| Formula | Symmetry | Case | Functional | Remark | Result |
|---|---|---|---|---|---|
| bare RuAl(110) | - | Si atom (in Cl2Si; bonded to 2 Cl, and to Ru of the surface) of reacted SiCl4 (split into Cl2Si (on Ru) and 2 × Cl (on Al and Ru)), coverage 1.00 per nm² | r²SCAN ΔSCF on r²SCAN+rVV10 geometries | not checked against measurements; other products may be lower | Si 2p3/2 chemical shift from silicon bonded to 4 Cl in the free SiCl4 molecule, vacuum-referenced by adding the adsorbate-free surface's work function -4.77 eV; initial-state Si 2p3/2 CLS vs Si bonded to 4 Cl in SiCl4(g), after adding Φ of the adsorbate-free surface -1.52 eV; core-hole screening part of ΔEB(Si 2p3/2) relative to Si coordinated by 4 Cl in SiCl4(g), with the adsorbate-free work function Φ added -3.25 eV |
| Hf2Si (dihafnium silicide) | I4/mcm | - | LAK | not checked against measurements | a-axis ρ₀λ figure of merit in the constant-mean-free-path approximation 33.4 ×10⁻¹⁶ Ω m²; ρ₀λ product along c (constant mean free path approximation) 12.3 ×10⁻¹⁶ Ω m²; direction-averaged ρ₀λ product (constant mean free path approximation) 21.2 ×10⁻¹⁶ Ω m² |
| gaseous ZrCl2I | - | name: dichloroiodozirconium | ωB97M-V without VV10//ωB97X-D3(BJ) | - | molecular dipole moment 0.18 D |
| gaseous Al(O2CH)3 | - | name: tris(formato)aluminium | r²SCAN-D4//ωB97X-D3(BJ) | not checked against measurements; an electronic state is unsure | vertical ionization energy 10.89 eV |
| oxygen vacancy near the interface of (0001)-oriented Al0.25Ga0.75N with Al2O3 | - | 1.7 Å from the N-face Al0.25Ga0.75N (000-1) interface (interface 2) into the amorphous Al2O3, bonded to 3 Al, EF at the Al0.25Ga0.75N VBM, O2-molecule reservoir | DFT-r2SCAN | one site in one model; not checked against measurements | defect formation energy in charge state +1 4.95 eV |
| amorphous InGaZnO4 | - | O atom (bonded to 3 In and 1 Zn; 3.55 Å from the defect) at interstitial H (charge -1; as a hydroxyl; nearest metals Zn at 2.4 Å, In at 2.6 Å, In at 2.6 Å, Zn at 2.8 Å and In at 3.2 Å) | DFT-r2SCAN | not checked against measurements; a learned potential made the glass; it may ionize in a larger cell; metals trap two of the electrons, and in HSE06 such forms are almost never as stable as charge +1; includes a lasting rearrangement of the glass; without the cell's charged background, about 0.2 eV higher per unit of positive charge; with the core hole its sign may differ | initial-state O 1s binding energy relative to the average for oxygen in the defect-free film 0.13 eV; initial-state O 1s core-level binding energy shift relative to the same atom in the defect-free structure 0.02 eV |
| splitting of SiCl2CH3* into co-products CH3* and SiCl2* on the (111) face of iridium | - | - | harmonic transition-state theory on rev-vdW-DF2 | this method missed its lab check on barriers | log10 of the forward rate coefficient in s⁻¹ at 200 °C 5.8; log10 of the forward rate coefficient in s⁻¹ at 300 °C 6.9; log10 of the forward rate coefficient in s⁻¹ at 400 °C 7.7; log10 of the reverse rate constant in s⁻¹ at 300 °C, per site at unit coverages 4.7 |
| TiN | Fm-3m | Ru on N's site, rich limits set by the pure elements or spontaneous vacancies, ignoring other compounds | PBEsol on r²SCAN geometries | not checked against measurements | Ru impurity formation energy in the Ti-rich limit, referenced to bulk Ru 5.61 eV; Ru impurity formation energy in the N-rich limit, referenced to bulk Ru 8.15 eV |
| Ir(111)/w-AlN(0001)/Ir(111) capacitor in short circuit | - | 8 cation layers, fcc iridium pseudomorphic to the film, single ferroelectric domain, abrupt junctions | RPBE on r²SCAN+rVV10 geometries | not checked against measurements | out-of-plane electric field in the film (negative when opposite to the polarization) 1.2 MV/cm |
| β-Si3N4(0001) with surface densities of 6.0 NH2/nm² and 6.0 NH/nm² | - | etch step (*N)2(*NH)Si(NH2) + H2O(g) → (*N)2(*NH)Si(OH) + NH3(g) (H2O replacing NH2), lateral cell area of 1.50 nm² | ωB97M-V//r²SCAN+rVV10 with a CCSD(T) cluster correction | not checked against measurements | adsorption energy before reaction (negative if bound) -0.39 eV; energy of reaction between the separated reactants and the separated products -0.69 eV; energy change from the separated reactants to the products as adsorbed, desorption not included -0.93 eV; product desorption energy 0.23 eV |
| C15 Pd2Sr | - | at the r2SCAN equilibrium geometry | DFT-r2SCAN | - | ballistic conductance per unit area across the (001) plane 0.237 ×10¹⁵ S/m²; ballistic conductance per unit area across the (110) plane 0.236 ×10¹⁵ S/m²; ballistic conductance per unit area across the (111) plane 0.243 ×10¹⁵ S/m² |
| Cu2O(100) slab with 5.6 bridge-bonded OH per nm² (native Cu oxide model) | - | reaction AcOH → OAc* + H* (by O-H scission; AcOH = acetic acid), lateral cell area: 1.43 nm² | HSE06-D3(BJ)//r²SCAN+rVV10 | not checked against measurements | reaction energy to the adsorbed products, relative to the separated reactants -0.40 eV |
| gas-phase formation of GeH3OCH3 and H2 from GeH4 and CH3OH by protonolysis | - | - | ωB97M-V//ωB97X-D3(BJ) | - | ΔH_rxn at 298 K -11.8 kJ mol⁻¹; ΔrG(100 °C, 1 bar) -5.3 kJ mol⁻¹; ΔrG(200 °C, 1 bar) -3.9 kJ mol⁻¹; ΔrG(300 °C, 1 bar) -2.8 kJ mol⁻¹; ΔrG(400 °C, 1 bar) -2.0 kJ mol⁻¹ |
| gaseous Mo(C4H6)(C5H5)(allyl) (C4H6 has SMILES C=CC=C) | - | from the crystal with space group P21/c, 4 formula units per primitive cell | rev-vdW-DF2 | - | molecular dipole moment 1.09 D; mean Mo–C bond distance 2.305 Å |
| clean (110) facet of Mo | - | bis(tert-butylimido)bis(dimethylamido)molybdenum adsorbed on a full inhibitor layer of acetic acid (bound by AcOH → C2H3O* + O* + ½ H2; 3.9 per nm²), less one molecule per cell,, A = 1.54 nm², P = 10 Pa | transition-state theory on r²SCAN+rVV10 | not checked against measurements; with estimated vibrations | log₁₀ of the equilibrium fractional surface coverage of the undissociated molecule at 250 °C, reactions excluded -4.3 |
| pair of neutral Si and Ga atoms in vacuum | - | lowest-lying state found, central collision (b = 0), energy in the centre-of-mass frame | scalar-relativistic MP2 | not checked against measurements; less sure, as one determinant describes the pair poorly | distance of closest approach r0 at E = 300 eV 0.690 Å |
| homoepitaxial Cu adatom at a close-packed step of Cu(100), Mn solute atoms sitting in every other site of the step edge | - | - | transition-state theory on RPBE with PBEsol's prefactor | the same calculation in r2SCAN+rVV10 missed its lab check on barriers; the added element's arrangement is assumed | jump rate per path over the step edge to the lower terrace at 25 °C 490 s⁻¹; jump rate per path over the step edge to the lower terrace at 100 °C 49000 s⁻¹; jump rate per path over the step edge to the lower terrace at 250 °C 9.2e+06 s⁻¹; jump rate per path over the step edge to the lower terrace at 400 °C 1.7e+08 s⁻¹ |
| wurtzite zinc monoxide | P63mc | hydrogen–copper complex (H_i–Cu_Zn), charge +1, spin 1/2, about Cs symmetry, nucleus: Cu with 3 O at 1.84 to 1.90 Å and 1 H at 1.99 Å, part of the defect and with the most spin | DFT-HSE06 | transition-metal guests' couplings missed their lab check; the orbital term is left out, and may be large | axial hyperfine parameter b of copper-63 (A∥ = a_iso + 2b) -265 MHz |
| polar orthorhombic (Pca21) HfO2 with Ti on 6.25% of the cation sites | - | stress-free, one quasi-random Hf30Ti2O64 cell, uniform polarization reversal with oxygen crossing the cation planes, through Pbcm | r²SCAN+rVV10 | - | saddle-point volume per cation site 32.05 Å3; computed energy gap (at the transition state) 3.54 eV |
| reactant complex of the gas-phase reaction Hf(N(CH3)2)3Cp + SiH3NHSiH3 → Hf(N(SiH3)2)(N(CH3)2)3 + CpH | - | singlet; second reactant: a molecular model of an imide bridge; surface modeled: silicon nitride | r²SCAN-D4//ωB97X-D3(BJ) | not checked against measurements | H(298 K) − ΣH(free reactants, 298 K) -30.7 kJ mol⁻¹ |
| gas-phase reaction NbMe5 + NH3 → NbMe4(NH2) + CH4 | - | - | transition-state theory on ωB97M(2)//PBE0-D3(BJ) | not checked against measurements; the barrier from the reactants' complex may be much higher | log10 of the effective first-order rate constant in s⁻¹ for 100 Pa of coreactant at 200 °C -3.2; log10 of the effective first-order rate constant in s⁻¹ for 100 Pa of coreactant at 300 °C -2.3; log10 of the effective first-order rate constant in s⁻¹ for 100 Pa of coreactant at 400 °C -1.6 |
| Te-substituted 4H-SiC (P63mc, 2.08% of C atoms replaced, dopant density 1.0×10²¹ cm⁻³) | - | periodic array of neutral dopants, site beside 4 Si (hexagonal), at the undoped r2SCAN lattice, site symmetry m, no spin-orbit coupling | TASK on r²SCAN geometries | not checked against measurements; another form is close in energy, and other methods may prefer it; one dopant per cell can't show mixed charge states | number of free carriers per dopant atom in the host bands 0.00 |
| FSG dielectric (SiOF) with [F] = 7 at.% (Si36F8O68) | - | reaction Si-O + H2O → Si-OH + H-O of one molecule with one Si-O bond, for one representative 1.63 Å Si–O bond, attacked Si coordinated by 4 O, leaving O by 2 Si, Si–O–Si angle 130° | PBE0-D3(BJ) on r²SCAN+rVV10 geometries | the same calculation in r2SCAN+rVV10 missed its lab check on reaction energies; the glass is a bond-switching model | overall reaction energy from the free gas molecule and guest-free glass to the product (negative if downhill) 0.37 eV |
| CH3(ads) → CH2(ads) + H(ads) on CoAl(110) with mixed Al/Co termination | - | - | r²SCAN+rVV10//rev-vdW-DF2 | not checked against measurements; the slab's lower magnetic state isn't used | reaction energy with each species adsorbed separately -0.19 eV |
| hydroxylated α-Al2O3(0001) slab carrying 15.3 bridging OH groups per square nanometer of surface | - | C atom (in C10H24MoN3; bonded to 3 H and N; one of 2 alike) of the adsorbed product of the step O-H* + Mo(NtBu)2(NMe2)2 → O-Mo(NtBu)2(NMe2)* + HNMe2, θ = 0.73 nm⁻² | HSE06 ΔSCF on r²SCAN+rVV10 geometries | its lab check passed, but had no case like this; the product may have lower forms | C 1s BE (vs. E_vac of the adsorbate-free surface, one-point calibration to experiment) 290.32 eV |
| gas-phase reaction HfEt4 + H2S → HfEt3(SH) + C2H6 | - | - | transition-state theory on r²SCAN-D4//PBE0-D3(BJ) | not checked against measurements; the barrier from the reactants' complex may be much higher | log10 of the effective first-order rate constant in s⁻¹ for 100 Pa of coreactant at 200 °C 1.7; log10 of the effective first-order rate constant in s⁻¹ for 100 Pa of coreactant at 300 °C 1.7; log10 of the effective first-order rate constant in s⁻¹ for 100 Pa of coreactant at 400 °C 1.8 |
| the gas-phase reaction SeH(hmds) → Se + SiMe3(NHSiMe3) | - | hmds: bis(trimethylsilyl)amido | PBE0-D3(BJ) | not checked against measurements; the products need a change of spin | one-step enthalpy of the transition state relative to the reactants at 298 K 135.7 kJ mol⁻¹; one-step activation entropy at 298 K and 1 bar -4 J/(mol K) |
| gas-phase reaction Ir(C5Me5)(C2H4)2 + H2 → IrH(C2H4)2 + C5Me5H | - | - | ωB97M-V//PBE0-D3(BJ) | not checked against measurements | enthalpy of reaction at 298 K 214.0 kJ mol⁻¹; Gibbs free energy of reaction at 298 K and 1 bar 189 kJ mol⁻¹; Gibbs free energy of reaction at 500 K and 1 bar 172 kJ mol⁻¹; Gibbs free energy of reaction at 700 K and 1 bar 156 kJ mol⁻¹ |
| wurtzite GaN with Sc on 41.7% of the cation sites, with the dopants filling whole columns along c | - | stress-free, Ga28Sc20N48 cell | DFT-HSE06 | not checked against measurements | static relative permittivity εr normal to c at constant strain 10.53; εzz (static, z ∥ c) at constant strain 13.03 |
| Si | Fd-3m | interstitial S at the 30° Shockley partial, Burgers vector 1/6⟨112⟩, line along ⟨110⟩, glide plane (111), core structure: glide set, with its core atoms paired along the line, one defect per 15.4 Å of line | dielectric-dependent r²SCAN hybrid on r²SCAN geometries | the same calculation in r2SCAN missed its lab check | binding energy to the dislocation in charge state 0 (positive = attractive) 1.86 eV |
| alpha-quartz silicon(IV) oxide | - | sodium–zirconium complex (Na_i–Zr_Si), charge +1, atom: Zr with 4 O at 1.92 to 1.98 Å, part of the defect | HSE06 ΔSCF on r²SCAN geometries | such values missed their lab check, which had only other elements | Zr 3d core-level binding energy shift relative to substitutional Zr on the Si site in charge state 0 1.15 eV |
| interfacial fluorine interstitial in coincidence-matched tetragonal MoSi2(110)/3C-SiC(111) with the SiC slab terminated by Si | - | area per solute 0.71 nm², supercell with 4:9 surface cells, rotation angle 0.1°, in-plane strains in SiC of -2% and -2.3% | DFT-r2SCAN | this method missed its lab check; an idealized interface, with no sites tried inside the SiC | solute-induced change in the work of separation per solute atom in the Rice-Wang model, solute on the MoSi2 side after fracture (negative = embrittling) -1.51 eV; change in ideal work of separation per unit area on solute segregation, solute remaining on the MoSi2 surface -0.34 J/m² |